Hg3Ge17 in Fd-3m / HSE06 / calculated bandgap: 0.62 eV
Sr3Cu2Ge3 in #63, (001) face / r2SCAN / surface energy per unit area: 0.75 J/m²
MgCdAuI5 in #12 / r2SCANh / calculated direct band gap: 2.81 eV / density: 5.25 g/cm^3 / energy above the convex hull of competing phases: 31 meV per atom
Ni3Ta7O20 in Cmmm, neutral O vacancy / r2SCAN / net magnetic moment of the vacancy supercell relative to the pristine supercell: -0.02 Bohr magnetons